Br-modified Si(100) (13.5 Br atoms/nm² added to the clean p(2×2) buckled-dimer surface), recoil ejection of Si2Br5 from the surface, one run with Si₂Br₅ recoiling as a unit at an initial 1.925 eV along the outward normal, bound to the surface by 1 Si–Si bond, its Si starting 3.48 Å below the uppermost atom, 1.18 nm² supercell at 0 K; r²SCAN molecular dynamics (remark: may be off, as the trajectory didn't conserve energy well); pull-back force on Si₂Br₅ at 59.45 fs 1.47 eV/Å; pull-back force on Si₂Br₅ at 138.94 fs 1.74 eV/Å; pull-back force on Si₂Br₅ at 365.5 fs -0.14 eV/Å; pull-back force on Si₂Br₅ at 683.47 fs 0.00 eV/Å; pull-back force on Si₂Br₅ at 961.7 fs -0.08 eV/Å; pull-back force on Si₂Br₅ at 1231.97 fs 0.06 eV/Å